According to r2SCAN+rVV10 with HSE06 band edges, the F-43m ZnS (110)/Fd-3m Si (110) heterojunction (remark: this method missed its lab check) has a conduction band step from Si to ZnS of 0.68 eV.
At the DFT-r2SCAN level, (0001)-oriented Er₃Si₅ contact on (111)-oriented silicon, with aluminum substituted for silicon at the interface (0.65×10¹⁴ per cm²) (remark: the reference site may not be converged; an idealized interface; this method failed its lab check) shows a segregation energy from bulk Si of -0.84 eV and a segregation energy from bulk Er₃Si₅ of 0.03 eV.
At the r2SCAN+rVV10 level, P21/m ZrTe3(001) on Pnma SrGd2O4(001) (remark: this method failed a lab check: work of separation) shows a work of separation of 0.52 J m⁻².
At the dielectric-dependent PBE0 level, the GaN/a-Ga₀.₇La₀.₃O₁.₂₉N₀.₁₄ interface (remark: a learned potential made the glass) shows a calculated electronic band gap of the insulating layer of 4.656 eV.
According to r2SCAN with HSE06 band edges, Nb2AlC on InGaAs2(001) (remark: this method failed its lab check) has an n-type SBH of -0.23 eV and a p-type SBH of 0.75 eV.
At the a dielectric-dependent hybrid + SOC level, the junction between Ba₀.₅Sr₀.₅HfO₃ and BaZrO₃, (001) orientation, at the in-plane lattice constant of Ba₀.₅Sr₀.₅HfO₃ shows a valence band step from BaZrO₃ to Ba₀.₅Sr₀.₅HfO₃ of -0.084 eV, a calculated band gap E_g of Ba₀.₅Sr₀.₅HfO₃ of 6.000 eV and a calculated band gap E_g of BaZrO₃ of 5.262 eV.
At the r2SCAN+rVV10 with HSE06 band edges level, the I4/m CsAgO (100)/Pmc2₁ AlGaN₂ (010) [wurtzite (10-10)] heterojunction shows a valence band step from AlGaN₂ to CsAgO of 1.28 eV and a conduction band step from AlGaN₂ to CsAgO of -0.38 eV.
At the DFT-r2SCAN level, Lu3Si5 on Si(111), with segregated Mg shows an interfacial energy per unit area (γ_int) of 0.47 J m⁻².